Calculated properties

## Fe2GeI8 (space group #12)
r²SCAN+U+rVV10 results
calculated band gap: 1.15 eV

## CaHgSn (space group #186)
DFT (r2SCAN) results
calculated band gap: 0.00 eV